Computed values

## Ni4Co2Fe [R3m]
r²SCAN results
energy of formation: 0.0 eV per atom

## Sn2AuPdSr [P4/nmm]
HSE06 results
remark: doubtful: it includes the strain energy of another functional's geometry
energy of formation: -0.7 eV per atom

## CuO2 [R-3m], sheet, 1 layer
MACE-MPA-0 (machine-learned potential) results
remark: doubtful: it includes the strain energy of another functional's geometry
energy of formation: -0.2 eV per atom

## AlZn4Pt2Si [P-6m2]
r²SCAN results
energy of formation: -0.5 eV per atom